{"compound": "NiAs-type NiBi", "space_group": "P63/mmc", "system": "r2SCAN structure", "method": "GGA-PBEsol", "G/A (ballistic) across (0001) [×10¹⁵ S/m²]": 0.784, "G/A (ballistic) across (10-10) [×10¹⁵ S/m²]": 0.882, "G/A (ballistic) across (11-20) [×10¹⁵ S/m²]": 0.903, "G/A (ballistic) across (10-11) [×10¹⁵ S/m²]": 0.843}
{"compound": "Nb2B3", "space_group": "Cmcm", "method": "LAK", "remark": "not checked against measurements", "G/A (ballistic) across (001) [×10¹⁵ S/m²]": 0.805, "G/A (ballistic) across (100) [×10¹⁵ S/m²]": 0.717, "G/A (ballistic) across (010) [×10¹⁵ S/m²]": 0.556, "G/A (ballistic) across (110) [×10¹⁵ S/m²]": 0.714, "G/A (ballistic) across (101) [×10¹⁵ S/m²]": 0.734, "G/A (ballistic) across (011) [×10¹⁵ S/m²]": 0.802}
{"compound": "IrTiGe", "space_group": "Pnma", "system": "crystal structure from r2SCAN, cell edges b, a, c in order of increasing length", "method": "HSE06", "G/A (ballistic) across (001) [×10¹⁵ S/m²]": 0.510, "G/A (ballistic) across (100) [×10¹⁵ S/m²]": 0.358, "G/A (ballistic) across (010) [×10¹⁵ S/m²]": 0.423, "G/A (ballistic) across (110) [×10¹⁵ S/m²]": 0.395, "G/A (ballistic) across (101) [×10¹⁵ S/m²]": 0.447, "G/A (ballistic) across (011) [×10¹⁵ S/m²]": 0.464}
{"compound": "Pt3Ge2", "space_group": "Cmcm", "system": "relaxed using the r2SCAN functional, a the shortest axis and b the longest", "method": "LAK", "G/A (ballistic) across (001) [×10¹⁵ S/m²]": 0.518, "G/A (ballistic) across (100) [×10¹⁵ S/m²]": 0.735, "G/A (ballistic) across (010) [×10¹⁵ S/m²]": 0.506, "G/A (ballistic) across (110) [×10¹⁵ S/m²]": 0.716, "G/A (ballistic) across (101) [×10¹⁵ S/m²]": 0.690, "G/A (ballistic) across (011) [×10¹⁵ S/m²]": 0.516}
{"compound": "YNiGe", "space_group": "Pnma", "system": "r2SCAN structure, axes b < a < c", "method": "HSE06", "G/A (ballistic) across (111) [×10¹⁵ S/m²]": 0.523}
{"compound": "RhTaTe4", "space_group": "Pmn2_1", "system": "r²SCAN geometry, a < b < c setting", "method": "HSE06", "remark": "without dispersion, so weakly bound layers or chains may lie too far apart; its Fermi surface is small, so slight doping could change this greatly; this method found a gap on its coarse mesh, which may be false", "G/A (ballistic) across (111) [×10¹⁵ S/m²]": 0.0387}
{"compound": "Heusler Ni2NbGa", "space_group": "Fm-3m", "system": "r2SCAN structure", "method": "r2SCAN + spin-orbit coupling", "remark": "the lattice has imaginary phonons at 295 K in one or more functionals", "G/A (ballistic) across (001) [×10¹⁵ S/m²]": 0.575, "G/A (ballistic) across (110) [×10¹⁵ S/m²]": 0.595, "G/A (ballistic) across (111) [×10¹⁵ S/m²]": 0.619}
{"compound": "Mo3Te4", "space_group": "R-3", "system": "r2SCAN structure", "method": "r2SCAN + spin-orbit coupling", "remark": "its Fermi surface is small, so slight doping could change this greatly", "G/A (ballistic) across (0001) [×10¹⁵ S/m²]": 0.0374, "G/A (ballistic) across (10-10) [×10¹⁵ S/m²]": 0.0524, "G/A (ballistic) across (11-20) [×10¹⁵ S/m²]": 0.0518, "G/A (ballistic) across (10-11) [×10¹⁵ S/m²]": 0.0472}
{"compound": "Ga3Ni2", "space_group": "P-3m1", "method": "r²SCAN", "remark": "not checked against measurements", "G/A (ballistic) across (0001) [×10¹⁵ S/m²]": 0.463, "G/A (ballistic) across (10-10) [×10¹⁵ S/m²]": 0.608, "G/A (ballistic) across (11-20) [×10¹⁵ S/m²]": 0.597, "G/A (ballistic) across (10-11) [×10¹⁵ S/m²]": 0.577, "ballistic conductance per area, mean over all planes [×10¹⁵ S/m²]": 0.564}
{"compound": "hexagonal TaSi2", "method": "r²SCAN", "remark": "not checked against measurements", "G/A (ballistic) across (0001) [×10¹⁵ S/m²]": 0.342, "G/A (ballistic) across (10-10) [×10¹⁵ S/m²]": 0.363, "G/A (ballistic) across (11-20) [×10¹⁵ S/m²]": 0.379, "G/A (ballistic) across (10-11) [×10¹⁵ S/m²]": 0.388, "ballistic conductance per area, mean over all planes [×10¹⁵ S/m²]": 0.380}
{"compound": "HfP2", "space_group": "Pnma", "system": "crystal structure from r2SCAN, cell edges b, a, c in order of increasing length", "method": "HSE06", "G/A (ballistic) across (001) [×10¹⁵ S/m²]": 0.0710, "G/A (ballistic) across (100) [×10¹⁵ S/m²]": 0.140, "G/A (ballistic) across (010) [×10¹⁵ S/m²]": 0.106, "G/A (ballistic) across (110) [×10¹⁵ S/m²]": 0.120, "G/A (ballistic) across (101) [×10¹⁵ S/m²]": 0.124, "G/A (ballistic) across (011) [×10¹⁵ S/m²]": 0.104}
{"compound": "rock-salt ScS", "system": "r2SCAN-relaxed structure", "method": "LAK", "G/A (ballistic) across (001) [×10¹⁵ S/m²]": 0.806, "G/A (ballistic) across (110) [×10¹⁵ S/m²]": 0.881, "G/A (ballistic) across (111) [×10¹⁵ S/m²]": 0.914}
{"compound": "Sc5Ge3", "space_group": "P63/mcm", "system": "r2SCAN structure", "method": "GGA-PBEsol", "G/A (ballistic) across (0001) [×10¹⁵ S/m²]": 0.238, "G/A (ballistic) across (10-10) [×10¹⁵ S/m²]": 0.199, "G/A (ballistic) across (11-20) [×10¹⁵ S/m²]": 0.198, "G/A (ballistic) across (10-11) [×10¹⁵ S/m²]": 0.230}
{"compound": "Y2Ni2In", "space_group": "P4/mbm", "system": "r2SCAN structure", "method": "LAK", "G/A (ballistic) across (001) [×10¹⁵ S/m²]": 0.508, "G/A (ballistic) across (100) [×10¹⁵ S/m²]": 0.396, "G/A (ballistic) across (110) [×10¹⁵ S/m²]": 0.439, "G/A (ballistic) across (101) [×10¹⁵ S/m²]": 0.519, "G/A (ballistic) across (111) [×10¹⁵ S/m²]": 0.530}
{"compound": "Tl9Pd13", "space_group": "P-3m1", "system": "r2SCAN-relaxed structure", "method": "r²SCAN", "G/A (ballistic) across (0001) [×10¹⁵ S/m²]": 0.303, "G/A (ballistic) across (10-10) [×10¹⁵ S/m²]": 0.290, "G/A (ballistic) across (11-20) [×10¹⁵ S/m²]": 0.287, "G/A (ballistic) across (10-11) [×10¹⁵ S/m²]": 0.304}
{"compound": "CdPdLa", "space_group": "P-62m", "system": "r2SCAN-relaxed structure", "method": "LAK", "G/A (ballistic) across (0001) [×10¹⁵ S/m²]": 0.509, "G/A (ballistic) across (10-10) [×10¹⁵ S/m²]": 0.325, "G/A (ballistic) across (11-20) [×10¹⁵ S/m²]": 0.325, "G/A (ballistic) across (10-11) [×10¹⁵ S/m²]": 0.485}
{"compound": "Sn2Ru", "space_group": "I4/mcm", "system": "r2SCAN-relaxed structure", "method": "LAK", "G/A (ballistic) across (001) [×10¹⁵ S/m²]": 0.607, "G/A (ballistic) across (100) [×10¹⁵ S/m²]": 0.737, "G/A (ballistic) across (110) [×10¹⁵ S/m²]": 0.687, "G/A (ballistic) across (101) [×10¹⁵ S/m²]": 0.672, "G/A (ballistic) across (111) [×10¹⁵ S/m²]": 0.668}
{"compound": "FeB-type HfSi", "system": "crystal structure from r²SCAN, cell edges b, c, a in order of increasing length", "method": "r²SCAN", "G/A (ballistic) across (001) [×10¹⁵ S/m²]": 0.221, "G/A (ballistic) across (100) [×10¹⁵ S/m²]": 0.235, "G/A (ballistic) across (010) [×10¹⁵ S/m²]": 0.251, "G/A (ballistic) across (110) [×10¹⁵ S/m²]": 0.244, "G/A (ballistic) across (101) [×10¹⁵ S/m²]": 0.230, "G/A (ballistic) across (011) [×10¹⁵ S/m²]": 0.246}
{"compound": "RhY2Si3", "space_group": "P6_3/mmc", "system": "r2SCAN-relaxed structure", "method": "HSE06", "G/A (ballistic) across (0001) [×10¹⁵ S/m²]": 0.279, "G/A (ballistic) across (10-10) [×10¹⁵ S/m²]": 0.211, "G/A (ballistic) across (11-20) [×10¹⁵ S/m²]": 0.210, "G/A (ballistic) across (10-11) [×10¹⁵ S/m²]": 0.254}
{"compound": "PtLi2H2", "space_group": "Immm", "system": "r²SCAN geometry, a < b < c setting", "method": "GGA-PBEsol", "G/A (ballistic) across (001) [×10¹⁵ S/m²]": 0.0728, "G/A (ballistic) across (100) [×10¹⁵ S/m²]": 0.355, "G/A (ballistic) across (010) [×10¹⁵ S/m²]": 0.275, "G/A (ballistic) across (110) [×10¹⁵ S/m²]": 0.371, "G/A (ballistic) across (101) [×10¹⁵ S/m²]": 0.341, "G/A (ballistic) across (011) [×10¹⁵ S/m²]": 0.262}
{"compound": "L11 AgSbTe2", "system": "r2SCAN-relaxed structure", "method": "GGA-PBEsol", "remark": "without dispersion, so weakly bound layers or chains may lie too far apart; the lattice has imaginary phonons at 295 K in one or more functionals", "G/A (ballistic) across (0001) [×10¹⁵ S/m²]": 0.247, "G/A (ballistic) across (10-10) [×10¹⁵ S/m²]": 0.248, "G/A (ballistic) across (11-20) [×10¹⁵ S/m²]": 0.246, "G/A (ballistic) across (10-11) [×10¹⁵ S/m²]": 0.242}
{"compound": "CuCaP", "space_group": "P6_3/mmc", "system": "r2SCAN-relaxed structure", "method": "GGA-PBEsol", "remark": "it has a gap, or nearly one, in some functional, so may be no metal", "G/A (ballistic) across (0001) [×10¹⁵ S/m²]": 0.0409, "G/A (ballistic) across (10-10) [×10¹⁵ S/m²]": 0.0608, "G/A (ballistic) across (11-20) [×10¹⁵ S/m²]": 0.0608, "G/A (ballistic) across (10-11) [×10¹⁵ S/m²]": 0.0583}
{"compound": "ScCoB4", "space_group": "Pbam", "system": "r2SCAN structure, axes c < a < b", "method": "HSE06", "G/A (ballistic) across (001) [×10¹⁵ S/m²]": 0.397, "G/A (ballistic) across (100) [×10¹⁵ S/m²]": 0.456, "G/A (ballistic) across (010) [×10¹⁵ S/m²]": 0.408, "G/A (ballistic) across (110) [×10¹⁵ S/m²]": 0.447, "G/A (ballistic) across (101) [×10¹⁵ S/m²]": 0.420, "G/A (ballistic) across (011) [×10¹⁵ S/m²]": 0.405}
{"compound": "MoZn7", "space_group": "Fm-3m", "system": "r2SCAN structure", "method": "r²SCAN", "G/A (ballistic) across (001) [×10¹⁵ S/m²]": 0.473, "G/A (ballistic) across (110) [×10¹⁵ S/m²]": 0.450, "G/A (ballistic) across (111) [×10¹⁵ S/m²]": 0.442}